amorphous InGaZnO4, O atom (bonded to 2 In and 1 Ga; 3.09 Å from the defect) at an O vacancy holding one H (charge -1; as H on metal; the missing O was bonded to 1 In, 1 Ga and 1 Zn; nearest metals In at 1.6 Å, Ga at 1.7 Å, Zn at 2.5 Å, Zn at 2.7 Å and Ga at 3.7 Å) / HSE06 on r2SCAN geometries (remark: such values missed their lab check; a learned potential made the glass; metals trap two of the electrons, and in HSE06 such forms are almost never as stable as charge +1) / ¹⁷O quadrupole coupling constant (C_Q): 5.08 MHz